{"formula": "BiGa2S4 (bismuth gallium sulfide)", "sg": "P4/nnc", "case": "As-for-S substitution", "xc": "r2SCAN with HSE06 band edges", "transition level above valence band (0/-1) [eV]": 0.95, "transition level below conduction band (0/-1) [eV]": 2.35}
{"formula": "Al11NO15", "sg": "P1", "case": "Al-on-N antisite, under the most favorable growth conditions for the defect", "xc": "r2SCAN with HSE06 band edges", "formation energy with Fermi level at valence band top (charge -2) [eV]": 19.07}
{"formula": "H2O5Sr3V2(101)", "sg": "Immm", "case": "H-terminated, with Sr and H beneath and, on the other side, Sr-terminated, with O beneath", "xc": "DFT-r2SCAN", "mean surface energy [J/m²]": 1.26, "filled surface states above valence top [eV]": 0.34, "mean tensile surface stress averaged over directions [N/m]": 0.6}
{"formula": "γ-InSe", "sg": "R3m", "case": "In vacancy, site 3a at 0 0 0, in the growth that favours it most", "xc": "r2SCAN+rVV10 with HSE06 band edges", "remark": "further charges may be stable", "formation energy with Fermi level in mid gap [eV]": 1.68}
{"formula": "Ba2Ge2MgO7", "sg": "P-421m", "case": "H interstitial", "xc": "r2SCAN with HSE06 band edges", "transition level above valence band (+1/-1) [eV]": 3.90, "transition level below conduction band (+1/-1) [eV]": 1.62}
{"formula": "AgCd2GaS4 (silver cadmium gallium sulfide)", "sg": "I-42m", "case": "Ag-on-Cd antisite, under the most favorable growth conditions for the defect", "xc": "r2SCAN with HSE06 band edges", "formation energy with Fermi level at valence band top (charge -1) [eV]": 1.39}
{"formula": "La7GdO12", "sg": "I212121", "case": "(101) surface, ending in LaO2 over La3O3, from the bulk band edges", "xc": "DFT-HSE06", "electron affinity [eV]": 0.11}
{"formula": "hexagonal Laves phase Fe2Ta(10-11)", "case": "terminated by half a layer of Fe, with 2 Fe beneath", "xc": "DFT-r2SCAN", "tensile surface stress averaged over directions [N/m]": 2.3}